Calculations on AlIrMo$_{6}$ [P4/mmm] with PET-MAD-S 1.6 (machine-learned potential) yield a ΔH$_{f}$ of -0.05 eV/atom. Calculations on In2MnHgF6 [Fm-3m] with PBEsol+U (remark: doubtful; without LO-TO splitting) yield a maximum zone-center phonon frequency (no LO-TO splitting) of 460 1/cm. With HSE12s+SOC, we obtain for NiTaSi [P-62m] a calculated E$_{g}$ of 0.00 eV. With rVV10, we obtain for WTaSe$_{3}$S [Pm] ((001) in-plane biaxial strain of +1.5%, no out-of-plane cell relaxation) (remark: without LO-TO splitting) a maximum zone-center phonon frequency (no LO-TO splitting) of 336 1/cm. With HSE06, we obtain for TaSiP2 [Amm2] a volume of 15.5 Å³/atom. Calculations on MnV$_{3}$ [P4/mmm] with HSE06 yield an electronic density of states near the Fermi level (within about 0.2 eV) of 0.612 states/eV per atom, a mean Fermi velocity ⟨v$_{F}$⟩ of 5.594 10⁵ m/s, a G$_{H}$ of 89.91 GPa, an isotropic Young's modulus in the Voigt–Reuss–Hill (VRH) scheme of 239.1 GPa, a c$_{11}$ of 406.3 GPa and a c$_{12}$ of 188.3 GPa. Calculations on CoNiAl2 [Cm] with MACE-MPA-0 (machine-learned potential) yield a bulk modulus B$_{0}$ of 157 GPa. With r2SCAN, we obtain for RhNbGe [F-43m] (+1% [110] uniaxial strain) a volume of 17.5 Å³/atom. Calculations on Zn$_{3}$InAu$_{2}$ [P-4m2] with r2SCAN (remark: doubtful) yield an electronic density of states near the Fermi level (within about 0.2 eV) of 0.309 states/eV per atom. Calculations on Sn$_{2}$ZrS$_{5}$Se [P3m1] with r²SCAN+D3(BJ) yield a ΔH$_{f}$ of -0.99 eV/atom. With PBEsol+SOC, we obtain for InLu$_{5}$ [P4/mmm] an electronic density of states near the Fermi level (within about 0.2 eV) of 1.056 states/eV per atom. With HSE06, we obtain for ordered In$_{0.8}$Ga$_{0.2}$N [R3m] (remark: doubtful: it includes the strain energy of another functional's geometry) a ΔH$_{f}$ of 0.01 eV/atom. With rigid-ion Morse (force field), we obtain for dibarium stannate [Pbam] (remark: doubtful: it relaxed to a cell whose proportions differ from the given one's by over 8%) a bulk modulus B$_{0}$ of 87 GPa. With HSE06, we obtain for Au$_{4}$Rb$_{3}$Cs$_{3}$I$_{2}$ [C2/m] an average distance d$_{avg}$ from Cs to the 6 nearest atoms of 3.758 Å and an average distance d$_{avg}$ from Rb to the 6 nearest atoms of 3.675 Å. Calculations on VTaCSe$_{2}$ [P3m1] with HISS yield an electronic density of states near the Fermi level (within about 0.2 eV) of 0.209 states/eV per atom. With r2SCAN, we obtain for Sr2Ca4TeSe4S [C2] a ⟨ε$_{∞}$⟩ of 5.037 and a static refractive index n(0) averaged over directions of 2.244.